Calculated properties

[r2SCAN meta-GGA] Al1 Fe3 Mn4 (space group No. 71): E_f = -0.04 eV atom⁻¹